Crystal & Symmetry & Functional & Result & measured \\
\hline
tetragonal Y5AuGa4 & P4/mmm, No. 123 & r²SCAN & average Bader charge of Y 1.52 e; average Bader charge of Au -1.77 e; average Bader charge of Ga -1.45 e & - \\
Mg6Co16Si7 & Fm-3m & r²SCAN & average Bader charge of Mg 1.59 e; average Bader charge of Co -0.54 e; average Bader charge of Si -0.12 e & - \\
tetragonal Nb2CuZn & P4/mmm, No. 123 & r²SCAN & main component V_zz of the EFG tensor at Nb 4.35 ×10²¹ V/m²; electric field gradient asymmetry η at the niobium nucleus 0.09; absolute value of eQV_zz/h at the niobium nucleus 33.7 MHz; frequency of the uppermost Nb NQR line 5.61 MHz; main component V_zz of the EFG tensor at Cu -2.05 ×10²¹ V/m²; electric field gradient asymmetry η at the copper nucleus 0.00 & - \\
tetragonal CsEu2Cl5 & I4/mcm, No. 140 & r2SCAN+rVV10 & effective mass of electrons 1.00 m_0 & - \\
orthorhombic SrLa2Te4 & Cmcm, No. 63 & r2SCAN+rVV10 & absolute value of eQV_zz/h at the lanthanum nucleus 19.7 MHz; frequency of the uppermost La NQR line 4.19 MHz & - \\
Rb6HgSe4 & P63mc & r2SCAN+rVV10 & energy above the ground-state hull 0.0 meV/atom; cohesive energy E_c 2.68 eV/atom; density 4.23 g/cm³; energy of formation including the spin-orbit interaction -1.181 eV/atom & density = 4.19 g/cm³ (hexagonal, directly measured density) \\
tetragonal MgAg2Au & I-4m2, No. 119 & r²SCAN & interband contribution to ε_2 at 0.5 eV 35; interband contribution to ε_2 at 0.75 eV 26; interband contribution to ε_2 at 1 eV 22; interband contribution to ε_2 at 1.25 eV 10; interband contribution to ε_2 at 1.5 eV 5.1; interband contribution to ε_2 at 2 eV 2.2 & - \\
CaAuSi2 & P21/m & r²SCAN & B_0 88 GPa & - \\